Computed values

wurtzite CdS (P6$_{3}$mc) was studied in PBE+D3(BJ), where its lowest zone-centre optic mode frequency (negative when imaginary) equals 36.59 cm⁻¹.
ZnMgO$_{2}$ (Pmn2$_{1}$) (-1% uniaxial strain parallel to [010]) was studied in MACE-MPA-0 (machine-learned potential), where its lowest zone-centre optic mode frequency (negative when imaginary) equals 108.1 cm⁻¹.
In$_{4}$P$_{2}$AsSb (P$\bar{4}$2m) was studied in DFT-LDA, where its lowest zone-centre optic mode frequency (negative when imaginary) equals 48.74 cm⁻¹.
CoPb$_{2}$N$_{2}$ (I4/mmm) was studied in MACE-MPA-0 (machine-learned potential) (remark: not the ground state), where its lowest zone-centre optic mode frequency (negative when imaginary) equals -99.29 cm⁻¹.
CrSi$_{2}$ (P6$_{4}$22) ((0001) biaxial strain, ε = -0.75%) was studied in DFT (PBE), where its lowest zone-centre optic mode frequency (negative when imaginary) equals 203.4 cm⁻¹.
Within PET-MAD-S 1.6 (machine-learned potential), Ta$_{2}$CSi (Pmmn) is found to have a lowest zone-centre optic mode frequency (negative when imaginary) of -89.58 cm⁻¹.
Ga$_{2}$PAs (P$\bar{4}$m2) ((100) biaxial strain, ε = -0.5%) was studied in DFT (PBEsol), where its lowest zone-centre optic mode frequency (negative when imaginary) equals 67.78 cm⁻¹.
AlInPAs (P3m1) (in the InGaPAs lattice) was studied in PET-MAD-S 1.6 (machine-learned potential), where its lowest zone-centre optic mode frequency (negative when imaginary) equals 64.70 cm⁻¹.
NiCo$_{5}$Cu$_{2}$ (P4/mmm) was studied in PET-OMat-S (machine-learned potential), where its lowest zone-centre optic mode frequency (negative when imaginary) equals 75.29 cm⁻¹.
Pb2SSe (Pmmn) (on the lattice of Sn2SSe) was studied in DFT (PBEsol), where its lowest zone-centre optic mode frequency (negative when imaginary) equals 35.46 cm⁻¹.
YLiSeTe (P3m1) was studied in DFT (PBEsol), where its lowest zone-centre optic mode frequency (negative when imaginary) equals 100.7 cm⁻¹.
Within MACE-MPA-0+D3(BJ) (machine-learned potential), Ba2SrTi3O9 (Cmmm) is found to have a lowest zone-centre optic mode frequency (negative when imaginary) of -162.8 cm⁻¹.